Simulation summary

rhombohedral SnSrF6 (R-3, rhombohedral) was studied in r2SCAN, where its stiffness coefficient c15 equals -2.5 GPa.